Calculated properties

Within PBE+D3(BJ)-ATM+SOC, a 2D sheet of GeSSe (+4% biaxial strain in its plane) (remark: doubtful) is found to have an ionization potential (IP) of 6.37 eV. Within revPBE, a 2D sheet of HfNI is found to have an ionization potential (IP) of 5.05 eV. A 2D sheet of MoSe₂ (molybdenum selenide) (+0.5% uniaxial strain in its plane, at right angles to a shortest lattice vector) was studied in DFT-HSE06, where its ionization potential (IP) equals 5.71 eV. A 2D sheet of Bi₆SSe₄Te₄ was studied in DFT-r2SCAN (remark: doubtful), where its ionization potential (IP) equals 6.00 eV. A 2D sheet of SnSiS₂Se₂ (+1.2% biaxial strain in its plane) was studied in PBEsol+SOC (remark: doubtful), where its ionization potential (IP) equals 5.80 eV. Within DFT-r2SCAN, a 2D sheet of Ti₂S₃Se is found to have an ionization potential (IP) of 6.41 eV. A 2D sheet of InGaSe₂ (indium gallium selenide) (+2% uniaxial strain along a shortest lattice vector, other dimensions held) was studied in HSE06@PBE (remark: doubtful), where its ionization potential (IP) equals 6.43 eV. A 2D sheet of WS₂ (tungsten sulfide) (+0.5% biaxial strain in its plane) was studied in DFT-PBEsol, where its ionization potential (IP) equals 5.76 eV.